{"formula": "bare Co(0001)", "case": "reaction C5H14NSi* + H2O → SiMe3(NMe2) + OH* at a full inhibitor layer of (dimethylamino)trimethylsilane (bound by SiMe3(NMe2) → SiC5H14N* + ½ H2; 2.0 per nm²), 1.47 nm² cell, gas at 10 Pa", "xc": "transition-state theory on optB88-vdW//r²SCAN+rVV10", "remark": "r2SCAN+rVV10 missed its lab check on layers' densities and losses", "Arrhenius parameter E_a for the rate constant from the adsorbed state at 250 °C [eV]": 0.68, "log10 of the rate constant from the adsorbed state in s⁻¹ at 250 °C": 5.3, "lg(k_rev/s⁻¹), T = 250 °C": 1.0, "Arrhenius-form activation energy for release of the gaseous product from the surface at 250 °C [eV]": 0.91, "base-10 logarithm of the product desorption rate constant in s⁻¹ at 250 °C": 8.6, "log10 γ (γ = reaction probability per collision) at 250 °C": -5.9}
{"formula": "clean TiN (100) facet", "case": "reaction C8H10N* + H2 → PhNMe2 + H* at a full inhibitor layer of N,N-dimethylaniline (bound by PhNMe2 → C8H10N* + ½ H2; 2.2 per nm²), 1.78 nm² supercell, gas pressure 10 Pa", "xc": "transition-state theory on optB88-vdW//r²SCAN+rVV10", "remark": "r2SCAN+rVV10 missed its lab check on layers' densities and losses", "Arrhenius parameter E_a for the rate constant from the adsorbed state at 250 °C [eV]": 0.74, "log10 of the rate constant from the adsorbed state in s⁻¹ at 250 °C": 2.8, "lg(k_rev/s⁻¹), T = 250 °C": 5.1, "Arrhenius-form activation energy for release of the gaseous product from the surface at 250 °C [eV]": 1.52, "base-10 logarithm of the product desorption rate constant in s⁻¹ at 250 °C": 4.5, "log10 γ (γ = reaction probability per collision) at 250 °C": -10.4}
{"formula": "amorphous SiO₂ with 4.1 OH/nm²", "case": "reaction O-H* + Ru(tmm)(CO)3 → O-Ru(CO)3(tmm·H)* (Ru(tmm)(CO)3 = tricarbonyl(trimethylenemethane)ruthenium) at a full inhibitor layer of (dimethylamino)dimethyl(octyl)silane (bound by SiMe2(nOct)(NMe2) + H* → SiC10H23* + C2H7N; 2.8 per nm²), less one molecule per cell,, 1.45 nm² supercell, gas pressure 10 Pa", "xc": "transition-state theory on r²SCAN+rVV10", "remark": "not checked against measurements; one patch of a glass that a learned potential made; the reference layer relaxed to a lower form; the slab has a lower form; with estimated vibrations", "Arrhenius parameter E_a for the rate constant from the adsorbed state at 250 °C [eV]": 1.64, "log10 of the pre-exponential factor for the reaction from the adsorbed state in s⁻¹ at 250 °C": 12.0, "log10 of the rate constant from the adsorbed state in s⁻¹ at 250 °C": -3.8, "lg(k_rev/s⁻¹), T = 250 °C": 0.1, "log10 of the gross forward rate per site in s⁻¹ at 250 °C, not corrected for the reverse reaction": -11.4}
{"formula": "amorphous Si3N4 with 4.3 NH2 and 4.3 NH per nm², carrying the product of RuCpEt(CO)2 → RuC9H10O2* (with new covalent bonds)", "case": "reaction Ru(C5H5)Et(CO)2* + H2 → RuHEt(CO)2* + CpH, 1.16 nm² supercell, gas pressure 10 Pa", "xc": "transition-state theory on HSE06-D3(BJ)//r²SCAN+rVV10", "remark": "not checked against measurements; its edge-sharing tetrahedra may be unusually reactive; one patch of a glass that a learned potential made; the reference surface relaxed to a lower form; the slab has a lower form", "Arrhenius parameter E_a for the rate constant from the adsorbed state at 250 °C [eV]": 1.75, "log10 of the rate constant from the adsorbed state in s⁻¹ at 250 °C": -5.6, "lg(k_rev/s⁻¹), T = 250 °C": 9.3, "Arrhenius-form activation energy for release of the gaseous product from the surface at 250 °C [eV]": 0.62, "base-10 logarithm of the product desorption rate constant in s⁻¹ at 250 °C": 11.5, "log10 γ (γ = reaction probability per collision) at 250 °C": -18.4}
{"formula": "wurtzite CoO(0001) with 5.7 bridging OH per nm² (a model of cobalt's native oxide), carrying the product of MoO2Cl2 → MoO2Cl* + Cl*", "case": "reaction MoO2Cl* + H2 → MoHO2* + HCl, 1.40 nm² supercell, gas pressure 10 Pa", "xc": "transition-state theory on r²SCAN+rVV10", "remark": "not checked against measurements", "Arrhenius parameter E_a for the rate constant from the adsorbed state at 250 °C [eV]": 1.29, "log10 of the pre-exponential factor for the reaction from the adsorbed state in s⁻¹ at 250 °C": 10.2, "log10 of the rate constant from the adsorbed state in s⁻¹ at 250 °C": -2.2, "lg(k_rev/s⁻¹), T = 250 °C": 11.3, "log10 γ (γ = reaction probability per collision) at 250 °C": -14.5}
{"formula": "amorphous Al₂O₃ with 7.2 OH/nm²", "case": "reaction C6H15OSi* + H2 → C6H16OSi + H* at a full inhibitor layer of butyl(dimethylamino)dimethylsilane (bound by SiMe2(nBu)(NMe2) + H* → SiC6H15* + C2H7N; 2.7 per nm²), 1.11 nm² supercell, gas pressure 10 Pa", "xc": "transition-state theory on r²SCAN+rVV10", "remark": "this method missed its lab check on layers' densities and losses; one patch of a glass that a learned potential made; the slab has a lower form", "Arrhenius parameter E_a for the rate constant from the adsorbed state at 250 °C [eV]": 1.86, "log10 of the pre-exponential factor for the reaction from the adsorbed state in s⁻¹ at 250 °C": 11.6, "log10 of the rate constant from the adsorbed state in s⁻¹ at 250 °C": -6.3, "lg(k_rev/s⁻¹), T = 250 °C": 13.0, "log10 γ (γ = reaction probability per collision) at 250 °C": -20.6}
{"formula": "bare Cu(111)", "case": "reaction [C4H9S]* + AlH3(NMe3) → H* + [C4H9S]AlH2(NMe3) (AlH3(NMe3) = trihydrido(trimethylamine)aluminium) at a full inhibitor layer of butanethiol (bound by BuSH → C4H9S* + ½ H2; 6.1 per nm²), less one molecule per cell,, 1.48 nm² cell, gas at 10 Pa", "xc": "transition-state theory on optB88-vdW//r²SCAN+rVV10", "remark": "not checked against measurements; from a constrained structure, not a true saddle; the top may be a constrained point on the way into the layer; with estimated vibrations", "Arrhenius parameter E_a for the rate constant from the adsorbed state at 250 °C [eV]": 0.44, "log10 of the rate constant from the adsorbed state in s⁻¹ at 250 °C": 7.9, "lg(k_rev/s⁻¹), T = 250 °C": 4.7, "log10 γ (γ = reaction probability per collision) at 250 °C": -5.0}
{"formula": "clean Ru(0001) surface", "case": "reaction Ni(dmap)2 → C10H23N2NiO2* + H* (by C-H scission; Ni(dmap)2 = bis(1-dimethylamino-2-propoxo)nickel), 1.57 nm² supercell, gas pressure 10 Pa", "xc": "transition-state theory on optB88-vdW//r²SCAN+rVV10", "remark": "r2SCAN+rVV10 missed its lab check on sticking probabilities; the adsorbed molecule has a nearly broken bond; with estimated vibrations", "Arrhenius parameter E_a for the rate constant from the adsorbed state at 250 °C [eV]": 0.44, "log10 of the rate constant from the adsorbed state in s⁻¹ at 250 °C": 8.8}
{"formula": "amorphous Si₂N₂O (1.7 NH₂/nm², 3.4 OH/nm², 3.4 NH/nm²)", "case": "reaction O-H* + RuCp2 → O-Ru(C5H5)* + CpH (RuCp2 = bis(cyclopentadienyl)ruthenium), 1.18 nm² supercell, gas pressure 10 Pa", "xc": "transition-state theory on ωB97M-V//r²SCAN+rVV10", "remark": "r2SCAN+rVV10 missed its lab check on sticking probabilities; its edge-sharing tetrahedra may be unusually reactive; one patch of a glass that a learned potential made; the slab has a lower form", "Arrhenius parameter E_a for the rate constant from the adsorbed state at 250 °C [eV]": 2.57, "log10 of the rate constant from the adsorbed state in s⁻¹ at 250 °C": -12.3, "lg(k_rev/s⁻¹), T = 250 °C": 5.3, "log10 of the gross forward rate per site in s⁻¹ at 250 °C, not corrected for the reverse reaction": -17.5}
{"formula": "hydroxylated monoclinic HfO2(-111), with 2.3 terminal OH and 2.3 bridging OH per nm²", "case": "reaction O-H* + Ru(EtCp)2 → O-Ru(EtCp)* + EtCpH (Ru(EtCp)2 = bis(ethylcyclopentadienyl)ruthenium) at a full inhibitor layer of (dimethylamino)trimethylsilane (bound by SiMe3(NMe2) + H* → SiC3H9* + C2H7N; 3.1 per nm²), less one molecule per cell,, 1.31 nm² cell, gas at 10 Pa", "xc": "transition-state theory on HSE06-D3(BJ)//r²SCAN+rVV10", "remark": "not checked against measurements; the reference layer relaxed to a lower form; with estimated vibrations", "Arrhenius parameter E_a for the rate constant from the adsorbed state at 250 °C [eV]": 2.40, "log10 of the rate constant from the adsorbed state in s⁻¹ at 250 °C": -10.0, "log10 γ (γ = reaction probability per collision) at 250 °C": -23.4}
{"formula": "clean W(110) surface", "case": "reaction HfCl4 → HfCl3* + Cl* at a full inhibitor layer of bis(dimethylamino)dimethylsilane (bound by SiMe2(NMe2)2 → SiC4H12N* + C2H6N*; 1.3 per nm²), 1.48 nm² supercell, gas pressure 10 Pa", "xc": "transition-state theory on r²SCAN+rVV10", "remark": "not checked against measurements; from a constrained structure, not a true saddle; the inhibitors move aside, over an unknown barrier; the top may be a constrained point on the way into the layer; with estimated vibrations", "Arrhenius parameter E_a for the rate constant from the adsorbed state at 250 °C [eV]": 0.15, "log10 of the pre-exponential factor for the reaction from the adsorbed state in s⁻¹ at 250 °C": 11.6, "log10 of the gross forward rate per site in s⁻¹ at 250 °C, not corrected for the reverse reaction": 1.0}
{"formula": "Si(110) covered by a monolayer of hydrogen (one atom bound to each uppermost Si)", "case": "reaction Ru(tmm)(CO)3 → Ru(tmm)(CO)2* + CO (Ru(tmm)(CO)3 = tricarbonyl(trimethylenemethane)ruthenium), 1.25 nm² supercell, gas pressure 10 Pa", "xc": "transition-state theory on r²SCAN+rVV10", "remark": "this method missed its lab check on sticking probabilities", "Arrhenius parameter E_a for the rate constant from the adsorbed state at 250 °C [eV]": 1.79, "log10 of the pre-exponential factor for the reaction from the adsorbed state in s⁻¹ at 250 °C": 13.1, "log10 of the rate constant from the adsorbed state in s⁻¹ at 250 °C": -4.2, "lg(k_rev/s⁻¹), T = 250 °C": 3.5, "log10 γ (γ = reaction probability per collision) at 250 °C": -18.4}
{"formula": "hydroxylated monoclinic ZrO2(-111), with 4.5 bridging OH per nm², carrying the product of O-H* + MoOCl4 → O-MoOCl3* + HCl", "case": "reaction MoOCl3* + H2 → MoHOCl2* + HCl, 1.33 nm² cell, gas at 10 Pa", "xc": "transition-state theory on optB88-vdW//r²SCAN+rVV10", "remark": "not checked against measurements", "Arrhenius parameter E_a for the rate constant from the adsorbed state at 250 °C [eV]": 1.33, "log10 of the rate constant from the adsorbed state in s⁻¹ at 250 °C": -1.3, "lg(k_rev/s⁻¹), T = 250 °C": 10.3, "log10 γ (γ = reaction probability per collision) at 250 °C": -14.5}
{"formula": "model Ru native oxide: disordered RuO₂ overlayer on Ru(0001), 3.8 OH per nm²", "case": "reaction Ru(EtCp)2 → C14H17Ru* + H* (by C-H scission; Ru(EtCp)2 = bis(ethylcyclopentadienyl)ruthenium), 1.57 nm² supercell, gas pressure 10 Pa", "xc": "transition-state theory on rev-vdW-DF2//r²SCAN+rVV10", "remark": "this method missed its lab check on sticking probabilities; an approximate top, which may be no true saddle; its electronic state is in doubt; one patch of a glass that a learned potential made", "Arrhenius parameter E_a for the rate constant from the adsorbed state at 250 °C [eV]": 0.71, "log10 of the rate constant from the adsorbed state in s⁻¹ at 250 °C": 5.9, "lg(k_rev/s⁻¹), T = 250 °C": 1.8, "log10 of the gross forward rate per site in s⁻¹ at 250 °C, not corrected for the reverse reaction": 1.4}
{"formula": "bare Pt(111)", "case": "reaction [C4H9O3P]H* + MoCl5 → [C4H9O3P]MoCl4* + HCl at a full inhibitor layer of butylphosphonic acid (bound by BuPO3H2 → PC4H10O3* + ½ H2; 4.8 per nm²), 1.67 nm² cell, gas at 10 Pa", "xc": "transition-state theory on r²SCAN+rVV10", "remark": "not checked against measurements; from a constrained structure, not a true saddle; the products lie above the transition state; with estimated vibrations", "Arrhenius parameter E_a for the rate constant from the adsorbed state at 400 °C [eV]": 0.66, "log10 of the pre-exponential factor for the reaction from the adsorbed state in s⁻¹ at 400 °C": 13.2, "log10 of the rate constant from the adsorbed state in s⁻¹ at 400 °C": 8.3, "log10 γ (γ = reaction probability per collision) at 400 °C": -5.7}
{"formula": "H-terminated Si₀.₅Ge₀.₅(100)-(2×1) (one H per dimer atom)", "case": "reaction Si-H* + RuCp2 → Si-Ru(C5H5)* + CpH (with further changes of bonds; RuCp2 = bis(cyclopentadienyl)ruthenium), 1.22 nm² supercell, gas pressure 10 Pa", "xc": "transition-state theory on r²SCAN+rVV10", "remark": "this method missed its lab check on sticking probabilities; one random arrangement of the alloy", "Arrhenius parameter E_a for the rate constant from the adsorbed state at 250 °C [eV]": 1.72, "log10 of the pre-exponential factor for the reaction from the adsorbed state in s⁻¹ at 250 °C": 12.8, "log10 of the rate constant from the adsorbed state in s⁻¹ at 250 °C": -3.8, "lg(k_rev/s⁻¹), T = 250 °C": 12.2, "log10 γ (γ = reaction probability per collision) at 250 °C": -15.5}
{"formula": "clean TiC (100) facet", "case": "reaction RuO4 → RuO3* + O*, 1.21 nm² supercell, gas pressure 10 Pa", "xc": "transition-state theory on optB88-vdW//r²SCAN+rVV10", "remark": "r2SCAN+rVV10 missed its lab check on sticking probabilities; a structure isn't fully relaxed; its electronic state is in doubt; with estimated vibrations", "Arrhenius parameter E_a for the rate constant from the adsorbed state at 250 °C [eV]": 1.07, "log10 of the rate constant from the adsorbed state in s⁻¹ at 250 °C": 3.0, "lg(k_rev/s⁻¹), T = 250 °C": -3.8, "log10 γ (γ = reaction probability per collision) at 250 °C": 0.0}
{"formula": "amorphous MoO₃, OH coverage 4.1 nm⁻² (native MoOx model)", "case": "reaction Ru(EtCp)2 → C14H17Ru* + H* (by C-H scission, and then H2O leaves to the gas; Ru(EtCp)2 = bis(ethylcyclopentadienyl)ruthenium) at a full inhibitor layer of (dimethylamino)trimethylsilane (bound by SiMe3(NMe2) + H* → SiC3H9* + C2H7N; 2.7 per nm²), 1.46 nm² supercell, gas pressure 10 Pa", "xc": "transition-state theory on rev-vdW-DF2//r²SCAN+rVV10", "remark": "not checked against measurements; from a constrained structure, not a true saddle; its electronic state is in doubt; one patch of a glass that a learned potential made; with estimated vibrations", "Arrhenius parameter E_a for the rate constant from the adsorbed state at 250 °C [eV]": 1.81, "log10 of the rate constant from the adsorbed state in s⁻¹ at 250 °C": -3.9}
{"formula": "clean Mo(110) surface", "case": "reaction [C4H9O3P]H* + MoF6 → [C4H9O3P]MoF5* + HF at a full inhibitor layer of butylphosphonic acid (bound by BuPO3H2 → PC4H10O3* + ½ H2; 5.9 per nm²), less one molecule per cell,, 1.54 nm² supercell, gas pressure 10 Pa", "xc": "transition-state theory on r²SCAN+rVV10", "remark": "not checked against measurements; each molecule is taken to wait as the bound ion; from a constrained structure, not a true saddle; the adsorbed precursor is ionized, so this holds only at about one per cell; the reference layer relaxed to a lower form; the top may be a constrained point on the way into the layer; with estimated vibrations", "Arrhenius parameter E_a for the rate constant from the adsorbed state at 400 °C [eV]": 1.13, "log10 of the pre-exponential factor for the reaction from the adsorbed state in s⁻¹ at 400 °C": 12.2, "log10 of the rate constant from the adsorbed state in s⁻¹ at 400 °C": 3.7}
{"formula": "hydroxylated hexagonal La₂O₃(0001) slab with a surface OH concentration of 10.0 nm⁻²", "case": "reaction [C6H6N]* + MoCl5 → Cl* + [C6H6N]MoCl4 at a full inhibitor layer of aniline (bound by aniline + OH* → C6H6N* + H2O; 3.3 per nm²), 1.20 nm² supercell, gas pressure 10 Pa", "xc": "transition-state theory on rev-vdW-DF2//r²SCAN+rVV10", "remark": "not checked against measurements; from a constrained structure, not a true saddle; the adsorbed precursor is ionized, so this holds only at about one per cell; the constraint may raise the top; the slab has a lower form; the surface has many forms, and lower ones may exist; with estimated vibrations", "Arrhenius parameter E_a for the rate constant from the adsorbed state at 400 °C [eV]": 0.34, "log10 of the rate constant from the adsorbed state in s⁻¹ at 400 °C": 8.6}
{"formula": "distorted cubic TaN(100), bare", "case": "reaction Ru(EtCp)(dmpd) → C14H19Ru* + H* (by C-H scission, on the surface's metal atoms; Ru(EtCp)(dmpd) = (2,4-dimethylpentadienyl)(ethylcyclopentadienyl)ruthenium), 1.54 nm² supercell, gas pressure 10 Pa", "xc": "transition-state theory on rev-vdW-DF2//r²SCAN+rVV10", "remark": "this method missed its lab check on sticking probabilities; a higher saddle may lie on the way; a structure isn't fully relaxed; crowded by its periodic images; its electronic state is in doubt; other bonds change too; the adsorbed molecule has a nearly broken bond; the ideal slab's distortion is peculiar to this cell", "Arrhenius parameter E_a for the rate constant from the adsorbed state at 250 °C [eV]": 1.52, "log10 of the rate constant from the adsorbed state in s⁻¹ at 250 °C": -0.1}